Within WC, In2Au4SbBi in Fmmm (remark: doubtful: it includes the strain energy of another functional's geometry) is found to have a heat of formation of 0.0 eV per atom.
Within PET-MAD-S 1.6 (machine-learned potential), SbSiV in P4/nmm, No. 129 is found to have a heat of formation of -0.2 eV per atom.
AuPd₂Zn in P4/mmm, No. 123 was studied in r²SCAN+SOC, where its heat of formation equals -0.4 eV per atom.
ordered AgAl₀.₅Ga₀.₅S₂ in I4̄, No. 82 was studied in r²SCAN, where its heat of formation equals -0.8 eV per atom.
Within LDA, GeHgMg₂ in Fm3̄m, No. 225 is found to have a heat of formation of -0.2 eV per atom.
Within GGA-PBEsol, FeBiTe in P21/c is found to have a heat of formation of -0.1 eV per atom.
ordered Sn₀.₄Ge₀.₆Se₀.₄S₀.₆ in Cm, No. 8 was studied in LDA (remark: doubtful: it includes the strain energy of another functional's geometry), where its heat of formation equals -0.4 eV per atom.
CoInIrTi in F4̄3m, No. 216 was studied in RPA@PBEsol (remark: doubtful: it includes the strain energy of another functional's geometry), where its heat of formation equals -0.4 eV per atom.